compound; symmetry; system; method; remark; result
TaNb4N5; P-6m2; -; GGA-PBEsol; -; average DOS within approximately ±0.2 eV of the Fermi level 0.105 states/eV per atom
AgCuAl2; P-3m1; -; GGA-PBEsol; -; "average DOS within approximately ±0.2 eV of the Fermi level 0.385 states/eV per atom; average Fermi velocity 10.10 10⁵ m/s"
Pb2HfSnO6; P4/mmm; P = 5 GPa; GGA-PBEsol; -; hole conductivity effective mass (directional harmonic mean) 0.476 mₑ
L11 PtPd; -; -; PET-OMat-S (machine-learned potential); -; cell volume per atom 15.4 Å^3/atom
NiSi2 (nickel disilicide); Fm-3m; -; GGA-PBE; -; "average DOS within approximately ±0.2 eV of the Fermi level 0.304 states/eV per atom; average Fermi velocity 6.915 10⁵ m/s"
Pt3Te2; -; 2D sheet, ε_biax = -2% in plane; PET-OMat-S (machine-learned potential); without LO-TO splitting; top zone-centre optical mode 169 1/cm
Ta2NbC3; I4/mmm; -; GGA-PBE; without LO-TO splitting; top zone-centre optical mode 613 1/cm
Mg4ZnO5; R-3m; -1.5% (10-10) biaxial strain; rigid-ion Morse (force field); -; "total energy per atom referenced to zero strain 4.774 meV/atom; avg. in-plane stress (+ = tension) -5.557 GPa"
Al3PAs2; I-4m2; -; r²SCAN; without LO-TO splitting; top zone-centre optical mode 434 1/cm
AgScSSe; Cc; -; PET-OMat-S (machine-learned potential); -; "Hill-averaged shear modulus GH 8.54 GPa; modulus of elasticity (Hill average) 24.25 GPa; νH 0.420; polycrystalline longitudinal elastic wave velocity vl 3.858 km s⁻¹; isotropic aggregate VS 1.431 km s⁻¹; Debye temperature from elastic constants 162.7 K"
TiNbCuAl5; P4/mmm; +2% (001) biaxial strain; r²SCAN; -; cell volume per atom 15.9 Å^3/atom
Fe4Co3Pd; Cmmm; -; GGA-PBEsol; -; net magnetization 2.13 μB per atom
Ge2PbC3; P3m1; ε = -2.25% along [0001], all other strain components zero; r²SCAN; -; "mean nearest-neighbor separation 1.901 Å; shortest center-to-vertex distance in the Ge coordination polyhedron 2.050 Å; longest Ge bond length in the first coordination shell 2.075 Å"
HfN; P63/mmc; +3.6% uniaxial strain along [0001]; revPBE; doubtful; average Fermi velocity 4.952 10⁵ m/s
Rb2KAsF6; Fm-3m; -; r²SCAN; -; "density 3.546 g/cm^3; mean nearest-neighbor separation 2.325 Å; a 9.075 Å; avg. NN distance at the As site (6 neighbors) 2.047 Å"
HgPbSSe; R3m; -; PET-MAD-S 1.6 (machine-learned potential); -; "elastic tensor component C11 68.42 GPa; elastic tensor component C12 57.16 GPa; elastic tensor component C13 41.52 GPa; elastic tensor component C33 81.63 GPa; elastic tensor component C44 -1.17 GPa"